Simulation summary

At the hybrid DFT (HSE06) level, tetragonal TaTiN (space group No. 129) shows an electronic DOS in a window of about ±0.2 eV centered on the Fermi energy of 0.427 states/eV per atom. At the r2SCAN+rVV10 level, NbS2 (space group R-3m) (+2.4% biaxial strain in the (0001) plane) shows an electronic DOS in a window of about ±0.2 eV centered on the Fermi energy of 0.680 states/eV per atom and an average v_F of 4.176 10⁵ m/s. According to MS-B86bl, tetragonal YbMn2Sn2 (space group No. 139) (constrained to the YbMn2Ge2 lattice) (remark: 4f moments left out) has an electronic DOS in a window of about ±0.2 eV centered on the Fermi energy of 0.509 states/eV per atom, a near-E_F spin polarization of -35.03 % and a maximum site-projected spin moment of 2.390 Bohr magnetons. At the DFT (PBEsol) level, VFeCoGa (space group F-43m) (+1.6% uniaxial strain along [001], other dimensions held) shows an electronic DOS in a window of about ±0.2 eV centered on the Fermi energy of 0.816 states/eV per atom, an average v_F of 1.461 10⁵ m/s, a near-E_F spin polarization of 80.32 %, a maximum site-projected spin moment of 0.551 Bohr magnetons, a magnetocrystalline anisotropy energy (MAE, easy axis positive) of 0.004 meV/atom and a magneto-crystalline anisotropy energy (MAE) per volume (positive values favour an easy axis) of 0.062 MJ/m³. According to MVS, Hf6PtAl2 (space group P-62m) (+1.6% uniaxial strain along [1-100], other dimensions held) has an electronic DOS in a window of about ±0.2 eV centered on the Fermi energy of 0.604 states/eV per atom. At the hybrid DFT (HSE06) level, cubic In3S4 (space group No. 215) shows an electronic DOS in a window of about ±0.2 eV centered on the Fermi energy of 0.301 states/eV per atom and an energy per atom referenced to the Fd-3m structure of 41.98 meV/atom. At the SG4 level, Ti3Ga7 (space group C2/m) shows an electronic DOS in a window of about ±0.2 eV centered on the Fermi energy of 0.446 states/eV per atom. At the hybrid DFT (HSE06) level, tetragonal Ru8Ga (space group No. 139) (constrained to the Cu8Ga lattice) shows an electronic DOS in a window of about ±0.2 eV centered on the Fermi energy of 0.498 states/eV per atom. At the DFT (r2SCAN) level, tetragonal Ti2RuNi2Al5 (space group No. 123) shows an electronic DOS in a window of about ±0.2 eV centered on the Fermi energy of 0.585 states/eV per atom. According to MS1, UPt4Au (space group F-43m) has an electronic DOS in a window of about ±0.2 eV centered on the Fermi energy of 0.774 states/eV per atom, a near-E_F spin polarization of 65.67 % and a maximum site-projected spin moment of 1.632 Bohr magnetons. At the BEEF-vdW level, hexagonal W4Ni3 (space group No. 191) shows an electronic DOS in a window of about ±0.2 eV centered on the Fermi energy of 1.218 states/eV per atom. At the DFT (r2SCAN) level, monoclinic FeCo3Ni (space group No. 11) shows an electronic DOS in a window of about ±0.2 eV centered on the Fermi energy of 0.769 states/eV per atom, a near-E_F spin polarization of -63.59 % and a maximum site-projected spin moment of 2.973 Bohr magnetons.